DFT results

HSE06 gives Tc incorporated on the Ga sublattice in monoclinic gallia (charge +1, spin 3/2, on the Ga site with 6 O at a mean 2.00 Å, about Cs symmetry, nucleus: Ga with 6 O at 1.92 to 2.13 Å, 3.1 Å from the atom with the most spin, mean of 2 alike) (remark: the isotropic part lacks core polarization) a principal ⁶⁹Ga hyperfine value (smallest in size) of 33.5 MHz, a principal ⁶⁹Ga hyperfine value (middle in size) of 33.6 MHz and a principal ⁶⁹Ga hyperfine value (largest in size) of 37.4 MHz. HSE06 predicts that Ca on Ga's site next to interstitial Li in wurtzite GaN (P63mc) (charge +1, spin 1/2, about Cs symmetry, nucleus: Ga with 4 N at 1.93 to 1.95 Å, 3.27 Å from the atom with the most spin) (remark: the isotropic part lacks core polarization) has a principal ⁶⁹Ga hyperfine value (smallest in size) of -8.27 MHz, a principal ⁶⁹Ga hyperfine value (middle in size) of -9.65 MHz and a principal ⁶⁹Ga hyperfine value (largest in size) of -10.2 MHz. HSE06 predicts that an arsenic–hydrogen defect pair (As_Ga–H_i) in gallium arsenide (charge 0, spin 1/2, about C3v symmetry, nucleus: Ga with 4 As at 2.44 to 2.46 Å and 1 H at 2.62 Å, 2.46 Å from the atom with the most spin, mean of 3 alike) (remark: this charge is never the stable one; the isotropic part lacks core polarization) has a principal ⁶⁹Ga hyperfine value (smallest in size) of -24.8 MHz, a principal ⁶⁹Ga hyperfine value (middle in size) of -25.4 MHz and a principal ⁶⁹Ga hyperfine value (largest in size) of -26.5 MHz.